Computed values

Q: What does r²SCAN+U give for cubic Lu₅Cu₃O₁₂ (I2₁3)?
A: The calculated density is 8.29 g/cm³ and the formation energy with respect to competing phases is 196 meV per atom.

Task: estimate the r²SCANh result for rhombohedral Be₁₉B₂C₉ (R3m).
Answer: atomic volume 6.7 Å^3/atom

Q: What does PBEsol+DMFT at 600 K with a fixed double counting, paramagnetic give for tetragonal AcFeSiH (P4/nmm) (double counting: fixed, bands: pbesol, kelvin: 600)?
A: The paramagnetic DMFT band gap is 0.0 eV, the ratio of the DMFT effective mass to the band mass is 1.80, the DMFT-calculated electronic heat capacity coefficient per f.u. is 12.0 mJ/(mol K²), the largest PM-state long-lived site magnetic moment along one axis calculated with DMFT is 0.90 μ_B and the largest DMFT instantaneous local moment m_inst along the spin quantisation axis is 1.96 μ_B.

Task: estimate the r2SCAN meta-GGA result for ScV2Pd4Sb4 (I-42m).
Answer: calculated density 7.45 g/cm³, formation energy with respect to competing phases 114 meV per atom, energy of cohesion 4.11 eV/atom and density of states at the Fermi level 0.45 per eV per atom

Q: What does r2SCAN meta-GGA give for orthorhombic ZrTaOs (Imma)?
A: The atomic volume is 18.4 Å^3/atom.

Task: estimate the r²SCAN+U result for the (110) surface of FeMoF6 (P4122).
Answer: ionization potential (IP) 6.85 eV

Task: estimate the r²SCAN+U fit to orders result for triclinic La₄NiMn₃O₁₂ (P-1).
Answer: width of the magnon spectrum from mapping the energies of magnetic orders onto a spin model 307 meV, Curie-Weiss temperature from energy mapping 1008 K, mean-field estimate of the Curie point from Jij fitted to spin-configuration energies 1043 K and spin-wave stiffness D from energy mapping 310 meV Å²

Q: What does r2SCAN meta-GGA give for monoclinic PdNbO₄ (P2/c)?
A: The atomic volume is 11.7 Å^3/atom.

Task: estimate the DD-r²SCANH with spin-orbit coupling result for orthorhombic silver titanate (Cmc2₁).
Answer: bandgap difference (lowest direct − fundamental, DD-r2SCANH) 0.64 eV

Task: estimate the r²SCAN+U+rVV10 result for monoclinic Pb₄Fe₃ScO₄(BO₃)₄ (P2₁/c).
Answer: atomic volume 12.7 Å^3/atom

Task: estimate the r²SCAN+rVV10 result for orthorhombic TiVO₄(NO₃) (Pbca).
Answer: formation energy from the elements -1.94 eV/atom

Task: estimate the r²SCAN+rVV10 result for rhombohedral ScHfNSe₂ (R-3m) (non-spin-polarized).
Answer: calculated density 6.89 g/cm³ and energy of cohesion 6.11 eV/atom

Q: What does r2SCAN meta-GGA give for orthorhombic VCoB (Pnma) (remark: the magnetic order is undecided)?
A: The magnetic moment per atom is 0.15 μB/atom.

Q: What does r2SCAN meta-GGA give for rhombohedral Rb₂ThIrO₆ (R3) (remark: the magnetic order is undecided)?
A: The maximum magnetic moment on an individual atom is 1.15 μ_B and the saturation magnetic polarisation Js is 0.00 T.

Q: What does r2SCAN meta-GGA give for cubic LuPd₂ (Fd-3m)?
A: The magnetic moment per atom is 0.00 μB/atom.

Q: What does r²SCAN+rVV10 give for monoclinic ZnCO₃·5H₂O (P2₁/c)?
A: The calculated density is 2.18 g/cm³, the formation energy with respect to competing phases is 9 meV per atom and the energy of cohesion is 3.97 eV/atom.

Task: estimate the r2SCAN meta-GGA result for tetragonal VNi₉In₂ (P4/mmm).
Answer: computed bandgap energy 0.00 eV

Task: estimate the DD-r²SCANH with spin-orbit coupling result for tetragonal barium oxide (P4₂/mnm).
Answer: computed bandgap energy 4.07 eV
When BaO (Fm-3m) is measured, the band gap is 4.2 eV (single crystal).

Q: What does r2SCAN meta-GGA give for monoclinic calcium zirconium selenide (P2₁/m)?
A: The computed smallest direct gap is 0.86 eV.

Task: estimate the r²SCAN+rVV10 result for monoclinic LaBiZnO₄ (P2₁/c).
Answer: calculated density 7.19 g/cm³, formation energy with respect to competing phases 75 meV per atom and energy of cohesion 5.08 eV/atom

Task: estimate the r²SCAN+rVV10 result for orthorhombic Ge₂Se₅ (C222₁).
Answer: atomic volume 27.9 Å^3/atom

Q: What does r2SCAN meta-GGA give for Co2TiIn (Pmma)?
A: The atomic volume is 15.4 Å^3/atom.

Task: estimate the HSE06 hybrid DFT result for AlTaO4 (C2/m).
Answer: computed smallest direct gap 6.08 eV

Task: estimate the PBEsol+DMFT at 600 K with a fixed double counting result for orthorhombic FeAlB (Cmcm) (double counting: fixed, bands: pbesol, kelvin: 600).
Answer: smaller of the magnetic-ion shares of the valence and conduction band edge states in DMFT, taken as 0 when no gap exists or a wide band sets it 0.00 %